formula & space group & case & theory & remark & result & observed \\
\hline
ordered Zr2.875Ti0.125O3N2 & Pmm2, #25 & - & r2SCANh & - & calculated band gap with spin-orbit coupling 3.71 eV; density 5.06 g/cm³; energy above competing phases 20 meV/atom & - \\
Ba5(AsO4)3F apatite & - & - & hybrid DFT (HSE06) & - & calculated band gap 6.16 eV & - \\
VO & Cmcm & - & r2SCAN+U & - & density 5.55 g/cm³; energy above competing phases 14 meV/atom & VO (rock salt, Fm-3m): density 5.55 g/cm³ (298.15 K, highly defective lattice, about 15% below X-ray density, pyknometry) \\
Mn6Fe2NbN9 & C2/m & - & DFT (r2SCAN) & - & largest atomic moment 3.36 μB; magnetisation 0.00 T; size of the spin polarisation at Fermi level 0.00 %; lead of parallel spins over the best other order -54 meV per magnetic atom & - \\
Cd2Al6Te11 & P1, #1 & - & r2SCAN+rVV10 & - & density 4.87 g/cm³; energy above competing phases 2 meV/atom; cohesive energy 3.32 eV/atom & - \\
Bi2SeS2 & P321, #150 & - & rev-vdW-DF2 & - & volume 28.4 Å³/atom & - \\
La3Mg3HfTaO12 & P1, #1 & - & DFT (r2SCAN) & - & bulk modulus 147 GPa & - \\
RbZn2GaS4 & C2/c, #15 & P_{S} & the study of a defect (r2SCAN, along one configuration coordinate) & - & defect's Huang-Rhys factor 12.7 & - \\
Sc6Ge7Br14Cl18 & P3, #143 & - & r2SCAN+rVV10 & - & volume 29.0 Å³/atom & - \\
Tl3InTiGeO10 & Pm, #6 & - & hybrid DFT (HSE06) & - & volume 12.2 Å³/atom & - \\
AuScO2 & P63/mmc & - & DFT (r2SCAN) & - & formation energy -2.44 eV/atom & - \\
LaCuI4 (001) & P4/nbm, #125 & - & r2SCAN+D4 & - & ionization energy 5.77 eV & - \\
Ba2YAlO5 & P21/m, #11 & - & DFT (r2SCAN) & - & volume 16.1 Å³/atom & - \\
BaCu10MnSb4S13 & Fmm2, #42 & - & DFT (r2SCAN) & the magnetic order is undecided & net magnetic moment 0.17 μB/atom & - \\
Ca3AuAl3Ge2 & P-62m, #189 & face: (0 0 1) & r2SCAN+rVV10, with faces that a learned potential relaxed and DFT didn't & - & formation energy of a 5 nm particle, from slabs that a learned potential relaxed and DFT didn't -0.507 eV per atom & - \\
KCuPtS3 & Cmcm, #63 & - & DFT (r2SCAN) & - & energy of the cheapest swap of two unlike atoms 0.52 eV & - \\
HfW2N4 & Pnnm & - & DFT (r2SCAN) & - & volume 11.3 Å³/atom & - \\
MnP-type MoAs & Pnma & (101) surface & DFT (r2SCAN) & - & work function 4.68 eV & - \\
PtSb32O47 & P1, #1 & - & r2SCANh & - & volume 17.3 Å³/atom & - \\
Zr2Pd2N (0001) & P-3m1, #164 & - & DFT (r2SCAN) & - & work function 3.99 eV & - \\
Pt7Ag8Sn & Amm2, #38 & - & a learned potential, on a structure that the potential relaxed and DFT didn't & - & volume by a learned potential, on a structure that it relaxed and DFT didn't 15.96 Å³ per atom; formation energy by a learned potential, on a structure that it relaxed and DFT didn't -0.043 eV per atom; energy above rivals by a learned potential, on a structure that it relaxed and DFT didn't 83 meV per atom & - \\
NaSrScMoO6 & Pc, #7 & - & DFT (r2SCAN) & - & formation energy -2.85 eV/atom & - \\
ZnBeS2 & F-43m, #216 & element: S & r2SCAN-L & - & mean shielding of ³³S 689 ppm; spread of ³³S's shielding between its sites 10 ppm & - \\
Cs3HfMo2(SO4)6 & P3, #143 & - & r2SCAN+U & the magnetic order is undecided & largest atomic moment 1.80 μB; magnetisation 0.10 T; lead of parallel spins over the best other order -0.3 meV per magnetic atom & - \\